DFT results

Compound; Space group; Method; Remark; Fermi-surface average of v_F [10⁵ m/s]
1T-SiTe₂; -; M06-SX; -; 7.062
Sc2AgGa; P4/mmm; rev-vdW-DF2; doubtful; 2.693
AgIn; P4/nmm, #129; AM05; doubtful; 10.37
GaSn; C2/m, #12; PBEsol; doubtful; 13.02